Simulation summary

With rev-vdW-DF2//r2SCAN+rVV10, we obtain for the etch step Br(g) → Br (on its neighbour Si), with the surface's Si-Si parted (the first reaction of Br• near the Si-Si dimer bond of (*Si)2(*SiF)SiF) on Si(100)-(2×1) passivated with one F per dimer atom (two per dimer) (1.18 nm² cell) (remark: r2SCAN+rVV10 missed its lab check on barriers; a barrierless path may exist; a lower path may exist; another bond may react more easily; its electronic state is in doubt; other bonds change too; semilocal DFT tends to lower or remove radicals' barriers; the etchant has already bound at the start; the path was followed in a higher electronic state; the saddle may be that of another motion) an activation barrier (from the start of the path) of 0.10 eV.
Calculations on the reaction O-H* + SiCl4 + pyridine → O-SiCl3* + pyridine·HCl (first ligand exchange) on α-cristobalite SiO2(101) with 4.9 single silanols per nm² (1.63 nm² cell) with r2SCAN+rVV10 (remark: this method missed its lab check on barriers) yield an activation barrier (from the adsorbed state) of 0.66 eV, a transition-state energy (relative to the separated reactants) of -0.71 eV, a reverse barrier (from the adsorbed products) of 1.41 eV and an overall barrier (largest rise from any state to a later one, desorption included) of 1.27 eV.
Calculations on the reaction Ge-H* + Ti(NMe2)4 → Ge-NMe2* + TiH(NMe2)3 (ligand's swap with surface hydrogen) on Ge(100)-(2×1) with H-Ge-Ge-H surface dimers (1.28 nm² cell) with HSE06-D3(BJ)//r2SCAN+rVV10 (remark: not checked against measurements; a lower path may exist) yield an activation barrier (largest rise from a minimum to a saddle) of 1.01 eV, a transition-state energy (relative to the separated reactants) of 0.18 eV, a reverse barrier (from an intermediate) of 0.20 eV and an overall barrier (largest rise from any state to a later one, desorption included) of 1.62 eV.
With RPBE//r2SCAN+rVV10, we obtain for the etch step (*N)2SiF2 + H2O(g) → (*N)SiF2(OH) + *NH (H2O breaking the Si-N back bond; once the site has reacted with 1 HF; the site also has a dative bond to *NH2) on β-Si3N4(0001) slab covered with 6.0 F/nm² and 6.0 NH/nm² (1.50 nm² cell) (remark: r2SCAN+rVV10 missed its lab check on barriers; a higher saddle may lie on the way; a lower path may exist) an activation barrier (from the adsorbed state) of 1.43 eV and a transition-state energy (relative to the separated reactants) of 1.33 eV.